DFT results

Task: estimate the r2SCAN+U ΔSCF, scaled to measurement result for ZnY₂S₄ (space group Pnma).
Answer: estimated E_abs (Ce³⁺, lowest 4f→5d) 2.56 eV

Q: What does r2SCAN+U ΔSCF, scaled to measurement give for Sr2La2O5 (space group Cmce)?
A: The estimated E_abs (Ce³⁺, lowest 4f→5d) is 2.55 eV.